tetragonal In$_{2}$GaP$_{3}$ [I$\bar{4}$m2, No. 119], P = 4 GPa
functional: PBEsol0
calculated minimum direct band gap: 2.460 eV

cubic Ba$_{2}$AuP [Fm$\bar{3}$m, No. 225]
functional: PBEsol
remark: doubtful
relative permittivity ε$_{r}$ (electronic contribution, averaged over directions): 20.09
average κ$_{L}$ at 300 K: 1.025 W m-1 K-1
κ$_{l}$,avg (300 K, no isotope scattering): 1.026 W m-1 K-1
directionally averaged long-wavelength refractive index: 4.483